vdW-DF run on Cu5Zn2Ga in I4/mmm finished: density of states within about 0.2 eV of the Fermi level = 0.272 states/eV per atom
mBJ run on CsRbLi2SnO4 in P-1 finished: theoretical smallest direct gap = 4.604 eV
LAK run on antiperovskite Sc3InN in Pm-3m finished: density of states within about 0.2 eV of the Fermi level = 0.488 states/eV per atom
DFT-PBEsol run on ZrRuIr2 in P4/mmm finished: lowest optical phonon at the zone centre (negative if imaginary) = 131.4 cm⁻¹